Calculated properties

- SrPbW2Se8 [I-4]: WC (remark: doubtful: it includes the strain energy of another functional's geometry) formation energy -0.46 eV/atom
- NbTaZnPb₃O₉ [P3m1, trigonal]: r2SCAN formation energy -2.19 eV/atom
- K₂O [R-3m, rhombohedral]: PBEsol formation energy -1.01 eV/atom [expt.: K2O (crIII): formation enthalpy = -361.7 kJ/mol (298.15 K)]
- Ta2VMo5 [I4/mmm]: WC (remark: doubtful: it includes the strain energy of another functional's geometry) formation energy -0.14 eV/atom
- Zn₂Co₄HfGe [P4/mmm, tetragonal]: LDA (remark: doubtful: it includes the strain energy of another functional's geometry) formation energy -0.35 eV/atom
- ReNb2S3Se3 [P3m1]: rev-vdW-DF2 formation energy -0.72 eV/atom
- Sn₂CdAs₂ [R-3m, rhombohedral]: LDA (remark: doubtful: it includes the strain energy of another functional's geometry) formation energy -0.06 eV/atom
- WBa₃N₃ [Cmcm, orthorhombic]: MACE-MPA-0 (machine-learned potential) formation energy -0.67 eV/atom
- Mg₃Cd₃S₂Se₄ [P3m1, trigonal]: SevenNet-0 (machine-learned potential) formation energy -0.96 eV/atom
- CoHf₅ [Cmmm, orthorhombic]: HSE06 (remark: doubtful: it includes the strain energy of another functional's geometry) formation energy 0.25 eV/atom
- Co5Pd3 [R3m]: r2SCAN+rVV10 (remark: doubtful: it includes the strain energy of another functional's geometry) formation energy 0.07 eV/atom
- Ge3SnC4 [Pm]: r2SCAN formation energy 0.89 eV/atom